Q: What does DFT (LDA) give for MgCd7C4 (P-43m) (remark: doubtful: it includes the strain energy of another functional's geometry)?
A: The excess enthalpy over a mechanical mixture of Fm-3m Mg₂C and Fm-3m Cd₂C is -11.27 meV atom⁻¹.

Task: estimate the DFT (LDA) result for Mg3Cd5C4 (P-43m) (remark: doubtful: the cell and its end members may not have kept one structure).
Answer: excess enthalpy over a mechanical mixture of Fm-3m Mg₂C and Fm-3m Cd₂C -41.13 meV atom⁻¹